Task: estimate the DFT-r2SCAN result for LaPdGa (Pnma).
Answer: cell volume per atom 21.7 Å³/atom